Within ωB97M-V//ωB97X-D3(BJ), gaseous TaHCl⁺ (triplet, cation of: chlorohydridotantalum) (remark: the singlet is spin-contaminated, so the true gap is probably about twice this) is found to have a singlet–triplet splitting ΔE_ST (singlet minus triplet, no ZPE) of 0.21 eV.
Within r2SCAN + T-matrix and Boltzmann transport, silicon-site molybdenum in 3C-SiC (space group F-43m) (1×10^20 uncharged defects per cm³, each with 2 unpaired electrons) (remark: this method missed its lab check; leaves out scattering by the defect's spin or reorientation) is found to have a mean phonon-defect scattering rate τ⁻¹ at a frequency of 2 THz of 0.74 ns⁻¹, a mean phonon-defect scattering rate τ⁻¹ at a frequency of 3 THz of 8.7 ns⁻¹, a mean phonon-defect scattering rate τ⁻¹ at a frequency of 4 THz of 240 ns⁻¹, a mean phonon-defect scattering rate τ⁻¹ at a frequency of 6 THz of 96 ns⁻¹, a mean phonon-defect scattering rate τ⁻¹ at a frequency of 8 THz of 74 ns⁻¹ and a mean phonon-defect scattering rate τ⁻¹ at a frequency of 12 THz of 69 ns⁻¹.
gaseous MoCl5(NH2) (name: amidopentachloromolybdenum) was studied in ωB97X-D3(BJ), where its maximum Cl-Mo-N angle equals 162 °.
Within rev-vdW-DF2//PBE0-D3(BJ), the gas-phase reaction MoH2(EtCp)2 → MoH(EtCp)2 + H (remark: not checked against measurements) is found to have a reaction enthalpy at 298 K of 294.4 kJ mol⁻¹.